Computed values

We ran r2SCAN+rVV10 on the etch step (*Si)2SiBr2 + HBr(g) → (*Si)SiBr3 + *SiH (HBr breaking the Si-Si back bond; once the site has reacted with 1 HBr) on Si(100)-2×1 with the dangling bond of every dimer atom saturated by one H (1.18 nm² cell) and found that its Si-Br distance at the transition state (a bond that the reaction forms) is 3.42 Å, its Si-H distance at the transition state (a bond that the reaction forms) is 1.75 Å, its scissile Br–H bond length in the transition structure is 2.14 Å, its TS bond distance of the Si–Si bond cleaved in the reaction is 2.88 Å and its TS imag. freq. (lower limit) is 319 cm-1.